clean m-HfO2(-111), surface Hf atom (bonded to 6 O, and to N of the adsorbate; 0.9 Å below the adsorbate-free surface's top heavy atom; one of 3 alike) beside the adsorbed product of the step Hf(NMe2)4 → Hf(NMe2)3* + NMe2*, areal coverage of 0.76 per square nanometer | r2SCAN ΔSCF on r2SCAN+rVV10 geometries (remark: its lab check passed, but had no case like this; its calibration, in a metal, may not carry over; the product may have lower forms; less sure for a transition metal in a compound) | E_B(Hf 4f7/2) (adsorbate-free surface E_vac = 0, calibrated to one experimental line) 21.53 eV